Computed values

PBE+D3(BJ) gives a sheet of ordered W0.5Mo0.5Se2 (Pmma) (3 layers) a mean distance to the nearest neighbour of 2.530 Å, a height between the outermost atoms of 16.15 Å and a mean spacing of the layers of 6.393 Å.
AM05 gives sulfur at the nitrogen position in willemite-II Si3N4 (I-43d) (1 in 16) a calculated widest gap near the Fermi level of 2.879 eV and a calculated gap between filled and empty levels of 0.000 eV. Experiment gives undoped Si3N4 (amorphous) a band gap of 5.0 eV (approximate value).
PET-OMat-S (machine-learned potential) predicts that TiMoFe2 (P4/mmm) has a shear modulus (Hill average) of 86.86 GPa, a Young's modulus (Hill average) of 227.1 GPa, an elastic constant C11 of 302.2 GPa, an elastic constant C12 of 99.65 GPa, an elastic constant C13 of 166.8 GPa and an elastic constant C33 of 313.5 GPa.
PBE predicts that ZrTiGeSi3 (C2) has a density of states within about 0.4 eV of the Fermi level of 0.358 states/eV per atom.
r2SCAN+rVV10 gives MgIn2 (C2/m) a density of states within about 0.4 eV of the Fermi level of 0.375 states/eV per atom.
PBEsol+D3(BJ) predicts that a sheet of 1T-SnSe2 (P-3m1) (5 layers) has an ionization potential of 5.84 eV.
PBEsol gives MgCd2Se2S (P21) a hole mass (harmonic mean over directions) of 0.359 m_e and an energy of mixing from Cd3Se2S and Mg3Se2S in the Cmc21 structure of 5.228 meV/atom.
PBE+D3(BJ) gives WReS4 (Cm) a mean spacing of the layers of 6.030 Å.
r2SCAN gives a neutral missing arsenic atom (next to 2 Al) in Ba3AlAs3 (Cmce) (28-atom cell) (remark: doubtful: the moment doesn't fit the electron count, so bands are partly filled on this k-mesh) a net spin moment of the cell of 0.667 μB and a largest spin moment on one atom of 0.030 μB.
r2SCAN gives In6PSb5(10-10) (P-3m1) (7.3 Å film) a density of states within about 0.2 eV of the Fermi level of 0.337 states/eV per atom.
PBE gives Ba2SrZr3O9 (P-3m1) a lattice constant a of 5.964 Å and a lattice constant c of 7.298 Å.
PBEsol gives ordered Si1.5Sn0.5C (Cmc21) a volume of 13.8 Å³ per atom.